Computed values

When a surface Hf atom (bonded to 3 O and 3 F, and to N of the adsorbate; 2.2 Å below the adsorbate-free surface's top heavy atom) beside intact adsorbed aniline on fluorinated monoclinic HfO2(-111) surface (18.3 F/nm²) (coverage = 0.76/nm2) is calculated with HSE06 ΔSCF on r2SCAN+rVV10 geometries (remark: its lab check passed, but had no case like this; the surface is metastable, as it has a lower form; a bond of the surface opens; less sure, as electrons probably drifted into a level that the hole pulls down; less sure for a transition metal in a compound), the ΔBE(Hf 4f7/2) vs. the substrate peak is 0.66 eV.